DFT results

At the DFT-PBEsol level, tetragonal BaCoPtAs2 (I-4m2, no. 119) (remark: not the ground state) shows a magnetic moment per atom of 0.2 Bohr magnetons per atom.
According to PET-OMat-S (machine-learned potential), tetragonal Ba2RuTaO6 (P4/mmm, no. 123) has a frequency of the lowest Γ-point optical mode (negative values denote imaginary frequencies) of 92.15 cm-1.
At the PET-MAD-S 1.6 (machine-learned potential) level, TiNb2TaC4 (P2/m) (+2.4% uniaxial strain along [010]) shows a frequency of the lowest Γ-point optical mode (negative values denote imaginary frequencies) of 99.27 cm-1.
According to DFT-PBEsol, Si3C (R3m) (remark: doubtful: the k-mesh, or the interpolation on it, may be too coarse) has a lattice constant a of 3.291 Å, a volumetric mass density of 2.831 g/cm³, a mean NN distance of 2.011 Å, a distance from carbon to the closest atom in its first coordination shell of 1.904 Å and a longest C–neighbour distance in the first coordination sphere of 1.979 Å.